## 3C-SiC (F-43m), Sc on Si's site, charge -1, no free-carrier scattering, 1e20 defects/cm³
r2SCAN + T-matrix and Boltzmann transport results
remark: this method missed its lab check on dopants that give free carriers; the defect's scattering is probably a little low; may not be converged in the phonon mesh
lattice thermal conductivity at 300 K with a boundary scattering length of 20 nm: 30.5 W/m-K
lattice thermal conductivity at 300 K with a boundary scattering length of 100 nm: 68.0 W/m-K
lattice thermal conductivity at 300 K with a boundary scattering length of 1000 nm: 120 W/m-K